DFT results

crystal	case	method	remark	stable charge across the gap of 4H-SiC [e]
a Si dangling bond (backed by three O) with added NH2 near the interface of SiO2 on the polar faces of 4H-SiC	4.6 Å into the amorphous SiO2 from interface 1, the Si face, (0001), of 4H-SiC against SiO2	DFT-r2SCAN	one site in one model; shallow levels aren't counted; a lower structure may be missing	0.00